Al5Bi2AsSb2 (space group R3m, No. 160) was studied in DFT-PBEsol, where its frequency of the lowest Γ-point optical mode (negative values denote imaginary frequencies) equals 28.23 cm-1.

Within hybrid DFT (HSE06), BaAu2Si2 (space group I4/mmm, No. 139) is found to have a frequency of the lowest Γ-point optical mode (negative values denote imaginary frequencies) of 50.83 cm-1.

Within BEEF-vdW, Ag2InSnSb2 (space group R3m, No. 160) (-0.75% uniaxial strain along [0001]) is found to have a DOS within ~0.2 eV of EF of 0.448 states/eV per atom, a strain-induced change in total energy of 0.005 meV per atom and a uniaxial stress (tension positive) of -0.141 GPa.

Within r2SCAN+D3(BJ)-ATM, MgLaLuSiO6 (space group R3, No. 146) is found to have a relative permittivity εr (electronic contribution, averaged over directions) of 4.062, a mean long-wavelength refractive index of 2.016 and a birefringence (ne − no) of -0.029.